First-principles data

We ran r²SCAN+rVV10 on a free-standing (010) slab of polar orthorhombic (Pca21) Hf0.5Zr0.5O2 with 6 cation layers (polar axis c, Hf and Zr in alternate planes, 2×1 cell, bare, doped with 2 La for Hf and 1 O vacancy per 53 Å² cell, dopants in the outermost cation layer) (remark: not checked against measurements; includes a lasting rearrangement of the host) and found that its average effective coordination number (ECN) of lanthanum atoms is 5.5, its average La–ligand distance in the first coordination shell is 2.418 Å, its mean net atomic charge of La from Bader analysis is 2.16 e, its d_min(La–La) is 4.65 Å, its shortest La–vacancy distance d(La–V_O) is 2.61 Å and its average change in bond vectors far from the dopants is 0.02 Å.